Compound & Space group & System & Theory & Result & measured \\
\hline
orthorhombic NbVP & Pnma & - & PBE & a-axis lattice constant 6.443 Å; unit-cell parameter b 3.411 Å; cell length c 7.725 Å & - \\
γ-Si$_3$N$_4$ & - & - & PBE & a-axis lattice constant 7.788 Å; density 3.946 g/cm³; mean distance to the closest neighbouring atom 1.816 Å; smallest first-neighbour distance of silicon 1.786 Å; distance from silicon to the furthest atom in its first coordination sphere 1.891 Å & a = 7.8 Å (γ, powder, X-ray diffraction), density 3.93 g/cm³ (cubic spinel, approximate, high-pressure phase metastable at ambient pressure) \\
rhombohedral La$_2$ScBiO$_6$ & R3 & - & PBEsol & a-axis lattice constant 5.953 Å; cell length c 14.72 Å; density 6.923 g/cm³; mean distance to the closest neighbouring atom 2.196 Å & - \\
inverse trirutile Mn$_2$TeO$_6$ & P4$_2$/mnm & - & PBE+U & a-axis lattice constant 4.782 Å; cell length c 9.011 Å & a = 4.608, c = 9.114 Å (trirutile, powder, X-ray diffraction) \\
tetragonal K$_2$TaNbO$_6$ & P4/mmm & - & PBEsol & a-axis lattice constant 3.988 Å; cell length c 7.976 Å; density 5.864 g/cm³; mean distance to the closest neighbouring atom 2.157 Å & - \\
Cd$_{10}$Co$_2$Nd & Cmcm, no. 63 & - & PBE & a-axis lattice constant 9.755 Å; unit-cell parameter b 11.53 Å; cell length c 9.646 Å & - \\
In$_2$SeS & - & two-dimensional crystal & PBE & a-axis lattice constant 4.036 Å; unit-cell parameter b 11.16 Å; mean distance to the closest neighbouring atom 2.602 Å; thickness between the outermost atoms 3.581 Å & - \\
trigonal Hf$_3$Nb$_3$Al$_2$C$_4$ & P$\bar{3}$m1 & under uniaxial strain of -1.5% in the [0001] direction & PBE & a-axis lattice constant 3.225 Å; cell length c 19.09 Å; density 8.849 g/cm³; mean distance to the closest neighbouring atom 2.330 Å; smallest first-neighbour distance of niobium 2.183 Å; distance from niobium to the furthest atom in its first coordination sphere 2.272 Å & - \\
orthorhombic Na$_4$AgCl$_5$ & Immm & under uniaxial strain of -1% in the [010] direction & PBE & a-axis lattice constant 4.032 Å; unit-cell parameter b 5.607 Å; cell length c 20.03 Å; density 2.766 g/cm³; mean distance to the closest neighbouring atom 2.803 Å; smallest first-neighbour distance of sodium 2.803 Å & - \\
μ-Nb$_7$Co$_6$ & - & +1% (0001) biaxial strain & PBEsol & a-axis lattice constant 4.964 Å; cell length c 25.55 Å; density 9.172 g/cm³; mean distance to the closest neighbouring atom 2.518 Å; smallest first-neighbour distance of niobium 2.485 Å; distance from niobium to the furthest atom in its first coordination sphere 3.143 Å & - \\
Mo3SnS5Se3 & P3m1 & - & PBE+D3(BJ) & a-axis lattice constant 3.307 Å; cell length c 24.37 Å; density 5.784 g/cm³; mean distance to the closest neighbouring atom 2.490 Å & - \\
orthorhombic AlB$_3$As$_4$ & Pmm2 & 1.5 GPa & PBE+D3(BJ) & a-axis lattice constant 3.505 Å; unit-cell parameter b 6.689 Å; cell length c 6.247 Å; density 4.072 g/cm³; mean distance to the closest neighbouring atom 2.005 Å; average distance from the As site to its first coordination shell 2.007 Å & - \\
Li2TaNbO6 & Amm2 & +3% biaxial strain in the (100) plane & PBE & a-axis lattice constant 5.596 Å; unit-cell parameter b 6.834 Å; cell length c 7.862 Å; density 4.239 g/cm³; mean distance to the closest neighbouring atom 1.923 Å; smallest first-neighbour distance of lithium 2.018 Å & - \\
tetragonal GeSi$_2$ & I$\bar{4}$m2 & - & PBEsol & a-axis lattice constant 3.903 Å; cell length c 16.53 Å; density 3.397 g/cm³; mean distance to the closest neighbouring atom 2.382 Å; smallest first-neighbour distance of silicon 2.366 Å; distance from silicon to the furthest atom in its first coordination sphere 2.403 Å & - \\
monoclinic CrMo$_3$O$_{12}$ & Pm & - & rVV10 & a-axis lattice constant 3.991 Å; unit-cell parameter b 3.649 Å; cell length c 13.92 Å; density 4.357 g/cm³; mean distance to the closest neighbouring atom 1.747 Å; conventional unit cell angle β 90.02 degrees & - \\
cubic AuScZn$_2$ & Fm$\bar{3}$m & - & PBE & a-axis lattice constant 6.425 Å; density 9.333 g/cm³; mean distance to the closest neighbouring atom 2.782 Å & - \\